First-principles data

HSE06 predicts that the (110) surface of Ag2CdSiS2Se2 (space group Fmm2) (14.1 Å film) has a mean nearest-neighbour (NN) spacing of 2.310 Å, a film thickness measured between the outermost atomic centers of 15.01 Å and a separation of the closest pair of atoms of 2.081 Å. GGA-PBEsol predicts that a (101)-oriented surface of tetragonal RhCo2 (space group P4/nmm) (10.0-Å-thick slab) has a magnetic moment of 1.23 μB/atom. r²SCAN gives an Au substitutional on Ta in M'-LuTaO4 (space group P2/c) (1 out of 4) a substitution energy of 12.38 eV. PET-OMat-S (machine-learned potential) predicts that a (110)-oriented surface of tetragonal Zr3Ti2Ag (space group P4/mmm) (8.7-Å-thick slab) has a surface energy σ of 1.38 J/m2. r²SCAN gives a N substitutional on C (site 6 of 7) in rhombohedral Ti2Si5C7 (space group R3m) (14.3% N-doped) (remark: doubtful: the run may have ended in a false, metastable or unconverged electronic or spin state) a cell spin magnetic moment of 0.284 μ_B and a largest local magnetic moment (spin contribution) of 0.191 μ_B. r²SCAN predicts that a neutral Zr vacancy (site 1 of 2) in Zr2Nb2WC5 (space group Cm) (30-atom cell, from the pure elements) has a defect formation enthalpy ΔHf of 6.42 eV. LDA gives a neutral Rh antisite on the Zn site (next to 4 Cu, 2 Rh and 6 Zn) in monoclinic RhCu2Zn5 (space group C2/m) (vs. pure elements, 32 atoms/cell) (remark: doubtful: it includes the strain energy of another functional's geometry) a defect formation enthalpy ΔHf of 0.10 eV. r²SCAN predicts that a neutral In vacancy (site 3 of 4) in triclinic In4GaBAs6 (space group P1) (vs. pure elements, 36 atoms/cell) has a defect formation enthalpy ΔHf of 3.04 eV. GGA-PBEsol gives a slab cut parallel to the (001) plane of Mg5TiIr6 (parent-cubic {110} orientation, thickness of about 13 Å, with replacement of the outermost magnesium by cadmium) a work function φ of 4.33 eV. GGA-PBEsol predicts that monoclinic Y4Ga2O (space group P2_1/m) has a N(E) within ~0.4 eV of EF of 0.628 states/eV per atom. r²SCAN predicts that a neutral Ti antisite on the W site in cubic TiW2 (space group Fd-3m) (24-atom host supercell) has an average displacement of first-nearest-neighbor atoms away from the defect site of 0.003 Å and a greatest distance moved by any host atom of 0.011 Å. AM05 gives Sr2GeO4 (space group I4/mmm) an effective mass of electrons of 0.41 m₀. MACE-MPA-0 (machine-learned potential) predicts that a Cd substitutional on Ti in a sheet of TiZrTaSe6 (1 out of 4) has a substitution energy of 2.90 eV. HSE06 gives a (11-20)-oriented surface of trigonal BaLaPd2Sb2 (space group P-3m1) (6.8-Å-thick slab) a calculated Eg of 0.00 eV. GGA-PBEsol gives trigonal KLiRhF6 (space group P312) (remark: without LO-TO splitting) an ω_max(Γ) of 595 cm^-1. r²SCAN gives orthorhombic AgPt3Cu2Al10 (space group Amm2) (remark: doubtful) an enthalpy of mixing ΔH_mix from the Cmmm end members Ag2CuAl5 and Pt2CuAl5 of 2.558 meV/atom. r²SCAN predicts that rhombohedral Pd3AuSb8 (space group R-3) has a N(E) within ~0.4 eV of EF of 0.331 states/eV per atom. HSE06+D3(BJ) predicts that a neutral In vacancy (site 2 of 4) in In4Ga4SSe7 (space group Cm) (48-atom cell) has a calculated largest energy gap near the Fermi level of 0.768 eV and a calculated highest occupied to lowest unoccupied eigenvalue gap of 0.000 eV. HSE06 predicts that the (0001) surface of BeO (space group P63/m) (4.1 Å film) has a mean nearest-neighbour (NN) spacing of 1.529 Å, a film thickness measured between the outermost atomic centers of 2.725 Å and a separation of the closest pair of atoms of 1.512 Å. PET-OMat-S (machine-learned potential) gives cubic W4Ta3Mo9 (space group Pm-3m) a shear modulus (VRH average) of 111.3 GPa, an aggregate Young's modulus Y (VRH) of 291.3 GPa, a maximum phonon frequency at Γ (simulation cell) of 259.4 cm^-1, an enthalpy of mixing ΔH_mix from the Fm-3m end members WMo3 and WTa3 of -96.35 meV/atom, a Poisson's ratio (Hill) of 0.309 and a longitudinal wave speed cL in a polycrystal of 5.422 km/s. HSE06 gives a Fe substitutional on Nb in cubic Nb3In (space group Pm-3n) (1 out of 24) a N(E) within ~0.4 eV of EF of 0.795 states/eV per atom, a spin polarization ratio near the Fermi energy of -2.93 % and a largest local magnetic moment (spin contribution) of 3.303 μ_B. r²SCAN+D3(BJ)-ATM predicts that a neutral Nb vacancy (site 4 of 5) in trigonal Nb5WC2N4 (space group P3m1) (48-atom host supercell) has a N(E) within ~0.4 eV of EF of 0.260 states/eV per atom. HSE06 predicts that a Sn substitutional on In in tetragonal LaScIn (space group P4/nmm) (1 out of 8) has a N(E) within ~0.4 eV of EF of 1.013 states/eV per atom. r²SCAN+rVV10 predicts that a Sn substitutional on Zn in tetragonal Ni9ZnSb2 (space group P4/mmm) (1 out of 4) has a N(E) within ~0.4 eV of EF of 0.641 states/eV per atom, a spin polarization ratio near the Fermi energy of -11.49 %, a cell spin magnetic moment of 1.885 μ_B and a largest local magnetic moment (spin contribution) of 0.252 μ_B.